{"formula": "AgGa2AsSeS", "sg": "C222_1, No. 20", "xc": "M06-SX", "remark": "doubtful: it includes the strain energy of another functional's geometry", "mixing energy relative to AgGa2AsSe2 and AgGa2AsS2 in the I-4m2 structure [meV per atom]": -3.693}
{"formula": "ZnCr2Te4", "sg": "Fd-3m, No. 227", "case": "neutral Cr vacancy defect (Vac_Cr), 28-atom cell", "xc": "PBEsol+DMFT", "max. long-lived d moment (PM state) [μB]": 3.431, "largest equal-time local magnetic moment of any d shell [μB]": 3.634}
{"formula": "CaCu4P2", "sg": "P4_2/mnm, No. 136", "case": "(001) surface plane, 9.4 Å film", "xc": "PET-OMAD-S (machine-learned potential)", "surface energy σ [J/m2]": 1.2}
{"formula": "Ta2W4Mo", "sg": "Cm, No. 8", "case": "neutral Mo-on-Ta antisite (Mo_Ta) (next to 1 Mo, 2 Ta and 5 W), 28-atom cell", "xc": "r2SCAN", "average outward displacement of the defect's nearest neighbors [angstrom]": -0.021, "max. displacement of host atoms [angstrom]": 0.030}
{"formula": "LiCaSb", "sg": "Pnma, No. 62", "case": "Cd substitutional on Li (Cd_Li), 1 in 8", "xc": "HSE06", "remark": "doubtful", "theoretical largest gap near E_F [eV]": 0.408, "net magnetic moment of the simulation cell (spin only) [μB]": 0.500, "maximum site-projected spin moment [μB]": 0.044}
{"formula": "Ca3MgIn", "sg": "Cmcm, No. 63", "case": "(001) surface plane, 8.2 Å film", "xc": "LDA", "workfunction [eV]": 3.3}
{"formula": "TaW2Mo3", "sg": "P4/mmm, No. 123", "case": "neutral W-on-Ta antisite (W_Ta), 24-atom cell, from the pure elements", "xc": "HSE06", "remark": "doubtful: it includes the strain energy of another functional's geometry", "formation energy E_f [eV]": 0.6}
{"formula": "Cd5Zn3S7Se", "sg": "P3m1", "case": "neutral S vacancy (site 6 of 7), 48-atom cell, from the pure elements", "xc": "MACE-MPA-0 (machine-learned potential)", "formation energy E_f [eV]": 2.4}
{"formula": "Ag2HgGeSSe3", "sg": "Cm, No. 8", "xc": "HSE06", "a-axis lattice constant [angstrom]": 8.211, "b-axis length [angstrom]": 8.304, "c lattice constant [angstrom]": 7.301, "density [g/cm³]": 6.088, "average nearest-neighbor distance ⟨d_NN⟩ [angstrom]": 2.417, "lattice parameter β (conventional cell) [°]": 123.8}
{"formula": "L12 PtNi3", "case": "Ir substitutional on Pt (Ir_Pt), 1 in 8", "xc": "r²SCAN+rVV10", "remark": "doubtful: the cells may be in different spin or electronic states, so their differences needn't come from the stated change", "near-Fermi-level density of states (DOS, window half-width ≈ 0.4 eV) [states/eV per atom]": 1.101, "spin polarization around the Fermi energy [%]": -66.46, "net magnetic moment of the simulation cell (spin only) [μB]": 23.59, "maximum site-projected spin moment [μB]": 0.895}
{"formula": "RbAuTe", "sg": "P6_3/mmc, No. 194", "case": "(11-20) surface plane, 4.7 Å film", "xc": "HSE06", "theoretical E_g [eV]": 2.1}
{"formula": "MnPbTeO6", "sg": "P312, No. 149", "xc": "HISS", "remark": "not the ground state", "theoretical E_g [eV]": 2.7}